Computed values

1. Pb2S6ScTa (Pmna): r²SCAN (remark: doubtful: it includes the strain energy of another functional's geometry) energy relative to the C2/m order 21.88 meV/atom
2. ordered Sn0.5Ge0.5Te (Cm): PET-MAD-S 1.6 (machine-learned potential) energy relative to the C2/m order -13.41 meV/atom
3. InN5Sc2Y2 (P1), P1 ordered phase, 63% dissimilar pairs: MS2 (remark: doubtful: it includes the strain energy of another functional's geometry) energy relative to the C2/m order 5.618 meV/atom
4. N2ScY (P2/m): PET-OMat-S (machine-learned potential) energy relative to the C2/m order 24.82 meV/atom
5. Cd3ZnO4 (C2/m): r²SCAN (remark: doubtful: it includes the strain energy of another functional's geometry) energy relative to the C2/m order -0.008 meV/atom
6. ordered Mg0.5Zn0.5O (R-3m): GGA-PBEsol energy relative to the C2/m order 3.926 meV/atom
7. MoSeTe (P6_3mc): rev-vdW-DF2 energy relative to the C2/m order 10.74 meV/atom